Simulation summary

[RPBE ΔSCF on r2SCAN+rVV10 geometries] bare Co(0001), surface Co atom (bonded to 9 Co, and to S of the adsorbate; 0.1 Å above the adsorbate-free surface's top heavy atom; one of 2 alike) beside reacted BuSH (split into C4H9S (on Co) and H (on Co)), coverage 1.19 per nm² (remark: its lab check passed, but had no case like this; its calibration, in a metal, may not carry over; other products may be lower; about the mean of a spin-split line): cobalt 2p3/2 electron binding energy below the Fermi level after calibration against a single experimental peak = 778.13 eV